DFT results

When BaPtGe2 (space group Cmcm) is calculated with r2SCAN meta-GGA, the interband part of Im ε(ω) at a photon energy of 0.5 eV is 41, the interband part of Im ε(ω) at a photon energy of 0.75 eV is 28, the interband part of Im ε(ω) at a photon energy of 1 eV is 20, the interband part of Im ε(ω) at a photon energy of 1.25 eV is 14, the interband part of Im ε(ω) at a photon energy of 1.5 eV is 13 and the interband part of Im ε(ω) at a photon energy of 2 eV is 12.
We ran r²SCAN+rVV10 on CsBa2At5 (space group Immm) and found that its absolute value of the nuclear quadrupole coupling constant of barium is 23.7 MHz and its highest-frequency Ba NQR line is 13.2 MHz.
We ran r2SCAN meta-GGA on Hf2NiPdCu2In2 (space group P-4m2) and found that its Bader volume averaged over Hf sites is 14.0 Å^3, its Bader volume averaged over Ni sites is 16.0 Å^3, its Bader volume averaged over Pd sites is 19.8 Å^3, its Bader volume averaged over Cu sites is 15.0 Å^3 and its Bader volume averaged over In sites is 17.8 Å^3.
When HfZr5N6 (space group C2/m) is calculated with r2SCAN meta-GGA, the bulk modulus is 266 GPa.
When Y2Al3Ge2 (space group C2/m) is calculated with r2SCAN meta-GGA, the reflectance at a wavelength of 450 nm is 60 %, the reflectance at a wavelength of 550 nm is 57 %, the reflectance at a wavelength of 633 nm is 57 % and the reflectance at a wavelength of 650 nm is 57 %.
When ScWN3 (space group P2_1/m) is calculated with r²SCAN + SOC, the valence-band spin splitting is 0.00 meV, the VB spin-splitting coefficient α is 0.00 eV Å, the conduction-band spin splitting is 0.00 meV and the conduction band spin splitting parameter α_c is 0.00 eV Å.
When C5H10N2O (space group Cc) is calculated with r²SCAN+rVV10, the carbon 2p occupation number per atom is 2.8, the band center ε_2p − E_VBM of occupied C states is -5.06 eV, the hydrogen 1s occupation number per atom is 0.6, the band center ε_1s − E_VBM of occupied H states is -5.74 eV, the oxygen 2p occupation number per atom is 5.0 and the band center ε_2p − E_VBM of occupied O states is -4.26 eV.
We ran r2SCAN meta-GGA on SrPd5Ga2 (space group Immm) and found that its stiffness coefficient c44 is 35.0 GPa, its stiffness coefficient c55 is 64.8 GPa and its stiffness coefficient c66 is 42.0 GPa.
We ran r2SCAN meta-GGA on La3Ir2Si4 (space group C2/m) and found that its mean Bader charge on lanthanum atoms is 1.57 e, its mean Bader charge on iridium atoms is -2.01 e and its mean Bader charge on silicon atoms is -0.17 e.
We ran r²SCAN+rVV10 on Ba4SnSbO (space group Cmcm) (remark: metallic, and in good metals electrons carry most of the heat) and found that its K/G is 2.03, its longitudinal wave velocity is 3.24 km s⁻¹, its shear sound velocity is 1.77 km s⁻¹, its mean acoustic wave velocity is 1.97 km s⁻¹, its Debye temperature is 177 K and its κ_min is 0.34 W/(m K).
We ran HSE06 hybrid DFT on PrFeGe2O7 (space group P2_1/c) (remark: 4f levels left out) and found that its computed band-gap energy is 4.0 eV.
When V2Ni4Pt3 (space group C2/m) is calculated with r2SCAN meta-GGA, the nearest-neighbour Ni–Ni distance is 2.53 Å, the closest Ni–Pt contact distance is 2.53 Å and the closest V–Pt contact distance is 2.54 Å.